Computed values

Task: estimate the HSE result for orthorhombic TiCrRu₅Ir [No. 38].
Answer: density of states N(E) averaged over approximately E_F ± 0.4 eV 0.743 states/eV per atom and highest zone-center phonon frequency of the computed cell 240.1 cm^-1

Task: estimate the r2SCAN+rVV10 result for tetragonal Ti₂PbO₂ [No. 139].
Answer: density of states N(E) averaged over approximately E_F ± 0.4 eV 0.625 states/eV per atom, spin polarization P close to the Fermi level 68.04 % and largest local magnetic moment (spin contribution) 0.546 μB

Task: estimate the DFT-LDA result for cubic PtIn₂ [No. 225] (remark: doubtful).
Answer: density of states N(E) averaged over approximately E_F ± 0.4 eV 0.328 states/eV per atom

Task: estimate the r2SCAN+rVV10 result for orthorhombic ZrMnFeP₂ [No. 22].
Answer: density of states N(E) averaged over approximately E_F ± 0.4 eV 0.544 states/eV per atom

Task: estimate the r2SCAN+rVV10 result for tetragonal Ti₈Mo₂CuNi [No. 139].
Answer: density of states N(E) averaged over approximately E_F ± 0.4 eV 1.348 states/eV per atom

Task: estimate the r²SCAN result for trigonal Pt₅Se₆Te₄ [No. 156] (at 2 GPa).
Answer: density of states N(E) averaged over approximately E_F ± 0.4 eV 0.299 states/eV per atom

Q: What does vdW-DF-C09 give for tetragonal RhCdAuZn₃ [No. 139]?
A: The density of states N(E) averaged over approximately E_F ± 0.4 eV is 0.289 states/eV per atom.

Q: What does GGA-PBEsol give for tetragonal Ca₃W₂N₆ [No. 139]?
A: The density of states N(E) averaged over approximately E_F ± 0.4 eV is 0.094 states/eV per atom.

Task: estimate the r²SCAN result for rhombohedral VO₃ [No. 166] (remark: doubtful).
Answer: density of states N(E) averaged over approximately E_F ± 0.4 eV 0.382 states/eV per atom and largest local magnetic moment (spin contribution) 0.443 μB

Task: estimate the r²SCAN result for orthorhombic La₄Au₂Zn₅Ag [No. 42].
Answer: density of states N(E) averaged over approximately E_F ± 0.4 eV 0.771 states/eV per atom and highest zone-center phonon frequency of the computed cell 175.7 cm^-1

Q: What does DFT-LDA give for V3Mn6AlGa2 [Immm] (remark: doubtful)?
A: The density of states N(E) averaged over approximately E_F ± 0.4 eV is 0.886 states/eV per atom, the spin polarization P close to the Fermi level is -61.14 % and the largest local magnetic moment (spin contribution) is 1.469 μB.

Q: What does MS1 give for C3Si4Ge7 [R3m]?
A: The density of states N(E) averaged over approximately E_F ± 0.4 eV is 0.050 states/eV per atom.